Calculated properties

GW (G0W0@r2SCAN) gives CuLaMgP₂ (P3m1, no. 156) a computed minimum vertical band gap of 1.758 eV.
DFT-HSE06 gives a Ti-on-Ca substitution (17-fold site) in CaSi₃ (I4/mmm, no. 139) (1 in every 16 substituted) a density of states within about 0.4 eV of the Fermi energy of 0.293 states/eV per atom.
r2SCAN+SOC predicts that Ag₂F₅Zn(110) surface (Cmcm, no. 63) (thickness t = 8.0 Å) has a valence band maximum below the vacuum level of 6.85 eV.
HSE06+D3 predicts that a sheet of Ca2CdI6 (P-31m) (2 layers) has a computed minimum vertical band gap of 3.887 eV.
DFT-r2SCAN gives AlNi₃(100) surface (Pmmn, no. 59) (thickness t = 6.1 Å) an average nearest-neighbor distance of 2.446 Å, a height difference between the highest and lowest nuclei in the film of 4.064 Å and a min. internuclear distance of 2.432 Å.
DFT (LDA) predicts that a Mo-on-Al substitution in Al₂NiO₄ (I4₁/amd, no. 141) (1 in every 8 substituted) (remark: doubtful: it includes the strain energy of another functional's geometry) has a substitution energy of 4.02 eV.
DFT-r2SCAN gives Co substituting for Si (site 3 of 4) in GeSi3 (P-4m2) (1 in 24) a lattice parameter a of 3.888 Å, a unit-cell parameter c of 10.87 Å, an average bond length at the dopant site (4 nearest neighbors) of 2.259 Å and a relative change in volume per atom of -0.964 %.
DFT-PBEsol predicts that LaSiZn (I4₁md, no. 109) has a density of states within about 0.4 eV of the Fermi energy of 0.653 states/eV per atom.
MACE-MPA-0 (machine-learned potential) predicts that HfMoN₆Zr₄ (Pm, no. 6) (remark: doubtful: the cell and its end members may not have kept one structure) has an enthalpy of mixing ΔH_mix from the P21/m end members HfZr₂N₃ and MoZr₂N₃ of -3.529 meV atom⁻¹.
DFT-HSE06 predicts that the neutral Nb vacancy (site 3 of 3) in CMo₃N₅Nb₃ (P3m1, no. 156) (48-site supercell, all Δμ = 0 relative to the elemental phases) (remark: doubtful: it includes the strain energy of another functional's geometry) has a defect formation enthalpy ΔHf of 1.63 eV.
DFT-r2SCAN predicts that the (001) surface of YNi4Sb2 (P42/mnm) (10.0 Å film) has a density of states within about 0.2 eV of the Fermi energy of 0.900 states/eV per atom.
DFT-PBEsol predicts that ClHNiO(112̄0) surface (P6₃mc, no. 186) (thickness t = 5.0 Å) has a valence band maximum below the vacuum level of 5.87 eV.
DFT-HSE06 gives an ultrathin sheet of Cl₂GeY₂ a conduction band minimum below the vacuum level of 3.93 eV.
DFT-HSE06 predicts that Ag₂CuMg (Fmmm, no. 69) has a density of states within about 0.4 eV of the Fermi energy of 0.252 states/eV per atom.
DFT-HSE06 predicts that a (101̄0)-oriented film of NbP₃Ta₂ (~10 Å slab cut parallel to {11-20} of the hexagonal parent structure, with Ti occupying the outermost Ta sites) has a workfunction of 3.93 eV.
DFT-r2SCAN predicts that Ba2ScPbO6 (Fm-3m) has a density of states within about 0.4 eV of the Fermi energy of 0.729 states/eV per atom.
DFT-r2SCAN gives TaNb4Cu4Si4 (I4/m) a lattice parameter a of 10.16 Å and a unit-cell parameter c of 3.593 Å.
DFT-r2SCAN predicts that the neutral Zn vacancy (site 2 of 3) in AlLa₂Pd₃Zn₄ (P4̄m2, no. 115) (30-site supercell, all Δμ = 0 relative to the elemental phases) has a defect formation enthalpy ΔHf of 1.09 eV.
BEEF-vdW predicts that Au₂Gd₂Sn (P4/mbm, no. 127) has a density of states within about 0.4 eV of the Fermi energy of 1.280 states/eV per atom, a spin polarization around the Fermi energy of -61.63 % and a largest on-site spin moment of 6.755 Bohr magnetons.
DFT-r2SCAN predicts that a Sn-on-Ti substitution in corundum-type O₃Ti₂ (1 in every 16 substituted) has a substitution energy of 5.85 eV.
MGGAC predicts that FePPd (P4/nmm, no. 129) has a density of states within about 0.2 eV of the Fermi energy of 0.795 states/eV per atom.
DFT-PBEsol gives the (0001) surface of Ag3InGa3 (P63/mmc) (11.9 Å film) a workfunction of 4.44 eV.
DFT-HSE06 predicts that Cu₃NbO₈Ta (P1, no. 1) (remark: not the ground state) has a transverse sound velocity vt of the polycrystalline aggregate of 2.991 km s⁻¹ and a ΘD (elastic) of 438.1 K.
DFT-r2SCAN gives rock-salt ClNa(001) surface (Fm3̄m, no. 225) (thickness t = 8.4 Å) (remark: doubtful) an average nearest-neighbor distance of 2.763 Å and a min. internuclear distance of 2.731 Å.
sX-LDA predicts that an As-on-S substitution (site 1 of 2) in CdS (Pmmn, no. 59) (1 in every 12 substituted) (remark: doubtful: the moment doesn't fit the electron count, so bands are partly filled on this k-mesh) has a computed largest spacing between adjacent energy levels near the Fermi level of 1.048 eV, a computed energy separation between the highest filled and lowest empty states of 0.000 eV, a net spin magnetisation per cell of 0.501 Bohr magnetons and a largest on-site spin moment of 0.155 Bohr magnetons. Experimentally, undoped CdS (phase not stated) has a band gap of 2.4 eV (bulk crystal).
DFT (LDA) gives a Fe-on-Ge substitution in post-perovskite GeMgO₃ (Cmcm, no. 63) (25% Fe substitution) a net spin magnetisation per cell of 2 Bohr magnetons and a largest on-site spin moment of 1.572 Bohr magnetons.
DFT-r2SCAN gives a Te-on-As substitution in As₂BeK₄ (R3̄m, no. 166) (1 in every 8 substituted) a lattice parameter a of 5.764 Å, a unit-cell parameter c of 26.22 Å, an average distance from the dopant site to its nearest neighbor of 2.282 Å and a relative change in volume per atom of 4.611 %.
DFT-r2SCAN predicts that Nb₃Ru(100) surface (Immm, no. 71) (thickness t = 9.6 Å) has a density of states within about 0.2 eV of the Fermi energy of 0.934 states/eV per atom.
DFT-PBEsol predicts that a Fe-on-Ge substitution in GeO₄Sr₂ (P2₁/c, no. 14) (1 in every 4 substituted) has a net spin magnetisation per cell of 3.999 Bohr magnetons and a largest on-site spin moment of 2.888 Bohr magnetons.
PET-OMat-S (machine-learned potential) gives Cl₃Li₂Tl (Immm, no. 71) a heat of formation of -1.69 eV per atom.
DFT-r2SCAN gives GdLa₂O₃(101̄0) surface (P3̄m1, no. 164) (thickness t = 6.1 Å) a workfunction of 3.16 eV.
SCAN+rVV10 predicts that an As-on-Se substitution (site 1 of 5) in ordered GeS₀.₁₂₅Se₀.₈₇₅ (Cm, no. 8) (1 in every 14 substituted) (remark: doubtful: it includes the strain energy of another functional's geometry) has a substitution energy of 1.35 eV.